[DFT (PBE)] ReSTe, 2D form: density of states within about 0.2 eV of the Fermi level = 0.754 states/eV per atom
[DFT-LDA] NbMoReWS8 in Pmm2, +1% biaxial strain in the (010) plane: computed band gap = 0.00 eV
[PET-MAD-S 1.6 (machine-learned potential)] ordered Hf0.5Zr0.5O2 in Pc, #7, +0.5% [001] uniaxial strain: volume = 11.3 Å³/atom
[DFT (PBE)] BaCuB2O5 in C2, #5, (001) in-plane biaxial strain of +4.5%, no out-of-plane cell relaxation: largest spin moment on one atom = 0.588 μB, energy relative to the unstrained cell = 24.26 meV/atom, mean in-plane stress, positive in tension = 6.156 GPa
[DFT (PBEsol)] HfV3Si8 in Amm2, -1.5% uniaxial strain along [001]: longest distance from Hf to its first shell of neighbours = 2.819 Å, mean transverse strain = 0.406 %
[TPSS] 4H-Au: density of states within about 0.2 eV of the Fermi level = 0.290 states/eV per atom
[DFT (PBEsol)] Ba2ZrPbO6 in P4/mmm, #123: mean electron effective mass = 0.29 m_e
[SevenNet-l3i5 (machine-learned potential)] CoNi3Si4 in Pm, at 8 GPa: volume = 11.6 Å³/atom